First-principles data

When CaCuP (P6_3/mmc, no. 194) is calculated with DFT-PBE (remark: doubtful), the electronic DOS in a window of about ±0.2 eV centered on the Fermi energy is 0.073 states/eV per atom.

We ran DFT-r2SCAN on a neutral missing Ti atom (site 2 of 3) in ordered Zr0.25Ti0.75O2 (Pm, no. 6) (pure-element reservoirs, 24-atom supercell) and found that its energy of formation is 14.78 eV.

We ran PET-OMat-S (machine-learned potential) on NaSc3HgSbAs3 (R3m) and found that its V/N is 29.1 Å³/atom.

When the (001) surface of YB12 (Fm-3m) (11.2 Å film) is calculated with DFT-r2SCAN, the electronic DOS in a window of about ±0.2 eV centered on the Fermi energy is 0.162 states/eV per atom.